| formula | space group | system | method | remark | result |
|---|---|---|---|---|---|
| Cl2Cs2F2KRb | P2/m | - | WC | doubtful: it includes the strain energy of another functional's geometry | Cs2RbKF4–Cs2RbKCl4 mixing energy (P2/m endmembers as reference) 93.39 meV atom⁻¹ |
| B2O6SrY | R-3 | - | HISS | - | elastic stiffness constant C44 37.10 GPa; polycrystalline Poisson's ratio ν (Hill average) 0.330; isotropic aggregate VP 6.144 km s⁻¹; aggregate shear-wave velocity VS 3.096 km s⁻¹; Debye temperature from elastic constants 437.1 K |
| As2K3Na6P | Immm | ε_biax = -3% in the (010) plane | PET-OMat-S (machine-learned potential) | - | frequency of the lowest Γ-point optical mode (negative values denote imaginary frequencies) 59.14 1/cm |
| Ag2In2Se3S | Pm | +2% uniaxial strain along [010] | OFR2 | - | D(E) averaged from about 0.2 eV below to about 0.2 eV above EF 0.047 states/eV per atom; strain energy 1.489 meV atom⁻¹; σ (uniaxial, tension positive) 0.720 GPa |